Formula & Space group & Method & Remark & ω$_{max}$(Γ) [cm^-1] \\
\hline
AgBSi & P63/mmc & MACE-MPA-0 (machine-learned potential) & doubtful: it relaxed to a cell whose proportions differ from the given one's by over 8%; without LO-TO splitting & 700 \\